Calculated properties

DFT (PBE) run on CoNiF4 in Cmmm finished: formation energy = -1.7 eV/atom
PBE+D3 run on Ba1 Bi1 Sr1 in #44 (remark: doubtful: it includes the strain energy of another functional's geometry) finished: formation energy = -0.9 eV/atom
DFT (LDA) run on monoclinic ZrO2 in #14 (remark: doubtful: it includes the strain energy of another functional's geometry) finished: formation energy = -3.9 eV/atom [experimental value: formation enthalpy = -1097.5 kJ/mol, or -3.7915 eV/atom (α, 298 K)]
r2SCAN+rVV10 run on ordered NiGe0.5Si0.5 in #11 (remark: doubtful: it includes the strain energy of another functional's geometry) finished: formation energy = -0.4 eV/atom
DFT (PBE) run on ordered In0.5Ga0.5Sb in #156 finished: formation energy = -0.1 eV/atom
DFT (PBE) run on zinc-blende GaSb in F-43m finished: formation energy = -0.2 eV/atom [experimental value: formation enthalpy = -43.9 kJ/mol (298 K)]
PET-OMat-S (machine-learned potential) run on Au1 Cu1 Sn1 in #139 finished: formation energy = -0.1 eV/atom
vdW-DF-cx run on hexagonal Y2O2S in P-3m1 (remark: doubtful: it includes the strain energy of another functional's geometry) finished: formation energy = -3.5 eV/atom